Simulation summary

Crystal, Symmetry, Case, Theory, Remark, Result, measured
TiV2Co6Sn3, "Immm, no. 71", -, r²SCAN, -, minimum optical phonon frequency ω_min at the Γ point (imaginary modes negative) 56.91 cm⁻¹, -
Hf3NbCN3, I4mm, -, PBEsol, -, minimum optical phonon frequency ω_min at the Γ point (imaginary modes negative) 125.2 cm⁻¹; phonon resistivity ρph perpendicular to c at T = 300 K 15.63 μΩ-cm; phonon-limited electrical resistivity ρc at 300 K 52.42 μΩ-cm; electron-phonon interaction constant lambda 0.693; mean free path of electrons at 300 K 5.160 nm, -
Pb3O4 (red lead), "Pbam, no. 55", (100) plane strained biaxially by +1.5%, r²SCAN, -, minimum optical phonon frequency ω_min at the Γ point (imaginary modes negative) 30.82 cm⁻¹; average high-frequency dielectric constant 5.878; mean long-wavelength refractive index 2.425, "unstrained Pb3O4 (minium): refractive index 2.42 (at 589 nm, single value)"
IrAlO4, "I41md, no. 109", -, HSE06, -, minimum optical phonon frequency ω_min at the Γ point (imaginary modes negative) 192.8 cm⁻¹, -
Pt5Au, P4/mmm, "+2.4% biaxial strain in the (001) plane, other dimensions held", EAM (force field), -, minimum optical phonon frequency ω_min at the Γ point (imaginary modes negative) 44.84 cm⁻¹, -
FeRuSi8, "Cmmm, no. 65", -, r²SCAN, -, minimum optical phonon frequency ω_min at the Γ point (imaginary modes negative) -168.0 cm⁻¹, -
LaV2CoIr, Cmcm, on the lattice of LaTi2CoIr, MACE-MPA-0 (machine-learned potential), -, minimum optical phonon frequency ω_min at the Γ point (imaginary modes negative) 62.81 cm⁻¹, -
MgNi2Al, "P4/mmm, no. 123", +1.5% [110] uniaxial strain, PBEsol, -, minimum optical phonon frequency ω_min at the Γ point (imaginary modes negative) 168.2 cm⁻¹, -
TiCu3, "Pmmn, no. 59", -1.5% [100] uniaxial strain, HSE12, -, minimum optical phonon frequency ω_min at the Γ point (imaginary modes negative) 101.2 cm⁻¹, -
PdFeOTe, P4/nmm, -0.5% uniaxial strain along [110], r²SCAN, doubtful: it relaxed to a cell whose proportions differ from the given one's by over 8%, minimum optical phonon frequency ω_min at the Γ point (imaginary modes negative) 40.18 cm⁻¹, -
BaSrBi10, "C2/m, no. 12", "[010], [100] shear strain component = +4.5%", PBEsol, -, minimum optical phonon frequency ω_min at the Γ point (imaginary modes negative) 17.62 cm⁻¹, -
RhSn2, "Fm-3m, no. 225", -, PBEsol, -, minimum optical phonon frequency ω_min at the Γ point (imaginary modes negative) 143.3 cm⁻¹; electron-phonon interaction constant lambda 0.440; mean free path of electrons at 300 K 9.245 nm, -
Ti3AuN, "Pm-3m, no. 221", +3% biaxial (001) strain at constant perpendicular cell length, PBEsol, -, minimum optical phonon frequency ω_min at the Γ point (imaginary modes negative) 114.7 cm⁻¹, -
BeZnS2, "Pmc21, no. 26", -, PET-OMAD-S+D3(BJ) (machine-learned potential), -, minimum optical phonon frequency ω_min at the Γ point (imaginary modes negative) 76.43 cm⁻¹; directionally averaged lattice thermal conductivity κL at 300 K 25.22 W/(m·K); mean κ_lat of the monoisotopic crystal at T = 300 K 27.27 W/(m·K), -
Ga3AlAs2Sb2, "Pmm2, no. 25", in the unit cell of Ga3AlP2Sb2, r²SCAN, -, minimum optical phonon frequency ω_min at the Γ point (imaginary modes negative) 52.92 cm⁻¹, -
Tl3BiTe4, "I4/mmm, no. 139", -, PBEsol, -, minimum optical phonon frequency ω_min at the Γ point (imaginary modes negative) 20.09 cm⁻¹, -